First-principles data

| formula | symmetry | system | functional | remark | result |
|---|---|---|---|---|---|
| Cu2AgSbS4 | I-42m, tetragonal | - | GGA-PBEsol | - | incompressibility 75 GPa |
| Si4C3Ge | Pmm2, orthorhombic | ε_biax = +2% in the (001) plane | LDA | - | volume 12.2 Å³/atom |
| HfTa2W3 | P-3m1 | - | HSE06 | - | calculated energy gap 0.00 eV |
| ZnCaGeH | P4/nmm, tetragonal | cell parameters taken from CaNiGeH | r²SCAN | - | mean nearest-neighbor separation 2.391 Å; Zn-site bond length averaged over the 4 nearest neighbours 2.523 Å |
| GaRb2CsF6 | P-1, triclinic | - | r²SCAN | - | incompressibility 33 GPa |
| Pb5ZnSe6 | C2/m, monoclinic | - | r²SCAN | - | formation enthalpy -0.62 eV per atom |
| PtBaNa2O4 | I-4m2, tetragonal | - | GGA-PBEsol | - | lowest optical-branch frequency at the BZ center (negative for an imaginary mode) 45.01 1/cm |
| ordered Sr0.8Ca0.2Te | I4/mmm, tetragonal | - | LDA | doubtful: it includes the strain energy of another functional's geometry | formation enthalpy -1.73 eV per atom |
| Fe4RuV | F-43m, cubic | - | MACE-MPA-0 (machine-learned potential) | without LO-TO splitting | highest optical phonon frequency at Γ 307 1/cm |
| CuTi3N2 | P63/mmc, hexagonal | - | HISS | - | calculated energy gap 0.00 eV |
| TiSi3C4 | Amm2, orthorhombic | ε_biax = -1% in the (001) plane | HSE06 | - | calculated minimum direct band gap 2.545 eV |
| Ga2Rh3Nb | P4/mmm, tetragonal | - | LAK | - | calculated energy gap 0.00 eV |
| MoGeSi | Cmmm, orthorhombic | - | GGA-PBEsol | - | vL (polycrystal) 7.405 km/s; transverse acoustic velocity vT in polycrystalline form 4.673 km/s; Debye temperature from elastic constants 634.5 K |
| GaAu2Ta | Cmmm, orthorhombic | - | HSE06 | - | calculated energy gap 0.00 eV |
| SnCoMn2 | F-43m, cubic | ε_biax = +2% in the (111) plane, all other strains zero | SCAN | - | electronic density of states near the Fermi level (within about 0.2 eV) 0.212 states/eV per atom; average vF 8.112 10⁵ m/s |
| AgMgCsSe2 | Cmme, orthorhombic | - | LDA | - | volume 27.6 Å³/atom |